Formula	Space group	Method	K0 [GPa]
Mg2Au3Ag2Hg2	Cm	MACE-MPA-0 (machine-learned potential)	77
InAlS2	C2/m	SevenNet-0 (machine-learned potential)	12